Q: What does PBEsol+DMFT give for TaRuFe4 (F-43m)?
A: The maximum PM-phase persistent d-shell moment is 0.948 Bohr magnetons, the max. instantaneous d moment is 1.990 Bohr magnetons and the QP mass enhancement is 2.242.

Task: estimate the GGA-PBEsol result for CaBi2S4 (Cmcm).
Answer: theoretical direct gap Eg,dir 1.082 eV

Q: What does r2SCAN meta-GGA give for BeCdZn2O4 (R3m)?
A: The conduction-band effective mass is 0.25 m0.

Task: estimate the PBEsol+DMFT result for Sc2Co2MnRuGe4 (C222) (remark: not the ground state).
Answer: maximum PM-phase persistent d-shell moment 2.579 Bohr magnetons and max. instantaneous d moment 2.973 Bohr magnetons

Task: estimate the rev-vdW-DF2 result for Nb2Al (I4/mcm).
Answer: atomic volume 17 A^3/atom

Q: What does HSE06 hybrid DFT give for Ca4Cl5F3 (Pm)?
A: The theoretical bandgap energy is 6.5 eV.

Task: estimate the WC result for ScCu4Al (F-43m) (remark: without LO-TO splitting).
Answer: ω_max(Γ) 361 cm^-1

Q: What does PET-MAD-S 1.6 (machine-learned potential) give for Cs2Ac2SeS3 (Pm) (uniaxial strain ∥ [100]: -0.8%)?
A: The atomic volume is 35 A^3/atom.